First-principles data

Task: estimate the hybrid DFT (HSE06) result for Rh7Ga (Fm-3m) (+1.6% [001] uniaxial strain).
Answer: cell volume per atom 13.6 Å³/atom

Q: What does DFT (PBEsol) give for BeCdSSe (Pmc21)?
A: The cell volume per atom is 20.3 Å³/atom.

Task: estimate the PBEsol+D3 result for BaSe2S (P-421m) (-3% [100] uniaxial strain).
Answer: cell volume per atom 25.7 Å³/atom

Q: What does hybrid DFT (HSE06) give for Rh2Ni3 (I4/mmm) (remark: doubtful: the cell isn't fully relaxed)?
A: The cell volume per atom is 12.4 Å³/atom.